DFT results

r2SCAN fit to orders, Monte Carlo gives MnAs<sub>8</sub>Te (Cmc2<sub>1</sub>, no. 36) (transition: Néel) a Néel temperature from energy mapping of 280 K. r2SCAN+U+rVV10 fit to orders, Monte Carlo predicts that Rb<sub>4</sub>Fe<sub>3</sub>Cl<sub>12</sub> (I4/mmm, no. 139) has a Néel temperature from energy mapping of 366 K. When NiSO4 (Cmcm) is measured, the Néel temperature is 37 K (CrVO4 type). r2SCAN+U fit to orders, Monte Carlo predicts that NiSO<sub>4</sub> (Cmcm, no. 63) has a Néel temperature from energy mapping of 26 K. r2SCAN+U+rVV10 fit to orders, Monte Carlo gives Tl<sub>2</sub>NiMnCl<sub>6</sub> (P4/mmm, no. 123) a Néel temperature from energy mapping of 248 K.